Simulation summary

An iridium-for-cobalt substitution (Ir_Co) (next to 4 Al and 4 Hf) in HfCo3Al2 (P-3m1, No. 164) (on 1 of 18 sublattice sites) was studied in hybrid DFT (HSE06), where its DOS near EF (about ±0.4 eV) equals 0.321 states/eV per atom, its spin polarization near the Fermi level equals 5.94 %, its total spin magnetic moment of the cell equals 10.36 Bohr magnetons and its max. atomic spin moment ms equals 1.124 Bohr magnetons.
Within DFT-PBEsol, CaLaIrCu (Amm2, No. 38) (remark: without LO-TO splitting) is found to have a highest phonon wavenumber at q = 0 (without LO–TO splitting) of 189 1/cm.
Within DFT-PBEsol, Sc4Ni8Pt8ZnAu3 (Fmm2, No. 42) is found to have a ΔEf of -0.6 eV/atom.
Within DFT (LDA), a selenium-for-boron substitution (Se_B) (site 3 of 3) in hP12-tungsten diboride (P63/mmc, No. 194) (on 1 of 32 sublattice sites) (remark: doubtful: it includes the strain energy of another functional's geometry) is found to have a substitution energy of 4.5 eV.
Within DFT (r2SCAN), an indium-for-silicon substitution (In_Si) in CdSnSiO5 (C2/c, No. 15) (on 1 of 4 sublattice sites) is found to have a total spin magnetic moment of the cell of 1 Bohr magnetons and a max. atomic spin moment ms of 0.270 Bohr magnetons.
Within DFT (r2SCAN), a neutral magnesium antisite on the copper site (Mg_Cu) (next to 2 Cu and 8 Zn) in MgCu3Zn9 (P-1, No. 2) (26-atom simulation cell) is found to have a DOS near EF (about ±0.4 eV) of 0.291 states/eV per atom.
Measurements on bulk Ti2InN (Cr2AlC type, P63/mmc) find a band gap of 0 eV (a metal, no gap). Within hybrid DFT (HSE06), a (11-20)-oriented Ti2InN surface (R3m, No. 160) (9.1-Å-thick slab) is found to have a calculated VBM–CBM gap of 0.0 eV.
Y8Cu5AuZn2 (I4/mmm, No. 139) was studied in MACE-MPA-0 (machine-learned potential), where its ΔEf equals -0.4 eV/atom.
A sodium-for-aluminum substitution (Na_Al) (11-fold site) in Cu2Al3 (P-3m1, No. 164) (on 1 of 27 sublattice sites) was studied in hybrid DFT (HSE06) (remark: doubtful), where its substitution energy equals 0.7 eV.
Within hybrid DFT (HSE06), Zn8S3Se3Te2 (P3m1) is found to have a calculated largest spacing between adjacent energy levels near the Fermi level of 1.302 eV and a calculated energy separation between the highest filled and lowest empty states of 1.302 eV.
Within DFT-PBEsol, As substituting for Ge (5-fold site) in Y2CoNi4Ge3 (P-4m2) (1 in 9) (remark: doubtful: it relaxed to a cell whose proportions differ from the given one's by over 8%) is found to have a DOS near EF (about ±0.4 eV) of 0.811 states/eV per atom, a spin polarization near the Fermi level of -21.16 %, a total spin magnetic moment of the cell of 6.28 Bohr magnetons and a max. atomic spin moment ms of 1.595 Bohr magnetons.
Within PET-OMat-S (machine-learned potential), a neutral Cs interstitial in CsMg4PAs2 (P4/mmm) (32-atom cell, from the pure elements) (remark: doubtful) is found to have an E_f of 2.6 eV.